{"compound": "[B(C6H6O7)(OH)(H2O)] dissolved in water", "system": "tetrahedral, singlet, ligand bound by 1 alcohol O and 1 carboxyl O, protonated at carboxyl O ×2; ligand, in any protonation state: citrate", "method": "B3LYP-D4/C-PCM with no outer waters", "bond length from B to the ligand's alcohol O [Å]": 1.454, "B–O_carboxyl bond distance [Å]": 1.487, "bond distance between boron and the hydroxyl oxygen [Å]": 1.399, "bond length R(B–OH₂) [Å]": 1.583}